DFT results

## alpha-Sr$_{2}$P$_{2}$O$_{7}$(100) surface, terminated by O (out of SrO), with P, 2 O, O, Sr (out of SrO), 2 O, Sr, PO, PO, Sr, 2 O and SrO beneath, from the bulk band edges
r²SCAN results
IP: 8.32 eV